Calculated properties

- In-Ga-O in the amorphous phase (In:Ga at. ratio 2:1), O atom (bonded to 4 In; 3.87 Å from the defect) at an O vacancy (charge +2; the missing O was bonded to 4 In; nearest metals In at 2.3 Å, In at 2.4 Å, In at 2.5 Å, In at 2.8 Å and In at 3.0 Å): r²SCAN (remark: not checked against measurements; a learned potential made the glass; without the cell's charged background, about 0.2 eV higher per unit of positive charge; with the core hole its sign may differ) initial-state O 1s binding-energy shift (relative to its element's mean in the defect-free film) 0.28 eV, initial-state O 1s binding-energy shift (relative to the same atom without the defect) 0.05 eV
- amorphous phase of In-Ga-Zn-O with 2:3:1 cation stoichiometry, O atom (bonded to 2 In and 1 Ga; 3.32 Å from the defect) at an O vacancy holding two H (charge +2; as one H on metal and a hydroxyl; the missing O was bonded to 1 In and 2 Ga; nearest metals Ga at 1.9 Å, In at 2.1 Å, Ga at 2.5 Å, In at 3.1 Å and Ga at 3.5 Å): r²SCAN (remark: not checked against measurements; a learned potential made the glass; without the cell's charged background, about 0.2 eV higher per unit of positive charge; with the core hole its sign may differ) initial-state O 1s binding-energy shift (relative to its element's mean in the defect-free film) 0.16 eV, initial-state O 1s binding-energy shift (relative to the same atom without the defect) 0.15 eV
- Ga-Zn-O in the amorphous phase (Ga:Zn at. ratio 5:1), O atom (bonded to 2 Ga and 1 Zn; 2.57 Å from the defect) at an O vacancy with two H 2.7 and 4.2 Å away (charge +2; as one H on metal and a hydroxyl; the missing O was bonded to 3 Ga; the metals nearest to the vacant site are Ga at 2.0 Å, Ga at 2.1 Å, Ga at 2.4 Å, Ga at 2.8 Å and Ga at 3.4 Å): r²SCAN (remark: not checked against measurements; a learned potential made the glass; without the cell's charged background, about 0.2 eV higher per unit of positive charge; with the core hole its sign may differ) initial-state O 1s binding-energy shift (relative to its element's mean in the defect-free film) -0.03 eV, initial-state O 1s binding-energy shift (relative to the same atom without the defect) -0.10 eV
- Ga-Zn-O in the amorphous phase (Ga:Zn at. ratio 2:1), O atom (bonded to 3 Ga; 3.58 Å from the defect) at interstitial H (charge -1; as a hydroxyl; nearest metals Ga at 2.5 Å, Zn at 2.5 Å, Zn at 2.5 Å, Zn at 2.6 Å and Ga at 2.7 Å): r²SCAN (remark: not checked against measurements; a learned potential made the glass; metals trap two of the electrons; includes a lasting rearrangement of the glass; without the cell's charged background, about 0.2 eV higher per unit of positive charge; with the core hole its sign may differ) initial-state O 1s binding-energy shift (relative to its element's mean in the defect-free film) 0.48 eV, initial-state O 1s binding-energy shift (relative to the same atom without the defect) 0.09 eV